Simulation summary

crystal	space group	case	functional	G_Hill [GPa]	VRH Young's modulus [GPa]	elastic stiffness constant C11 [GPa]	elastic stiffness constant C12 [GPa]	elastic stiffness constant C13 [GPa]	elastic stiffness constant C33 [GPa]
delafossite cuprous aluminate	R-3m	under an applied pressure of 6 GPa	PET-OMAD-S (machine-learned potential)	77.72	206.9	328.4	95.95	108.7	629.3